Compound	System	Functional	Remark	Quadrupole coupling C_Q of ¹⁷O [MHz]	Field-gradient asymmetry η
a-InGaZnO₄ model prepared by cooling at 270 K/ps	O atom (bonded to 3 In and 1 Zn; 3.53 Å from the defect) at interstitial H (charge -1; as a hydroxyl; nearest metals Zn at 2.5 Å, In at 2.5 Å, In at 2.7 Å, Zn at 2.7 Å and Zn at 2.8 Å)	DFT-r2SCAN	such values missed their lab check; a learned potential made the glass; the structure isn't a minimum in HSE06; it may ionize in a larger cell; metals trap two of the electrons, and in HSE06 such forms are almost never as stable as charge +1; includes a lasting rearrangement of the glass	2.40	0.57